Simulation summary

According to r2SCAN-D4, the Cu form of Al-substituted siliceous chabazite containing 2 Ge has a BE of CO of 143 kJ mol⁻¹, a BE of N2 of 63.8 kJ mol⁻¹, a BE of CO2 of 41.5 kJ mol⁻¹ and a D_f of 3.1 angstrom.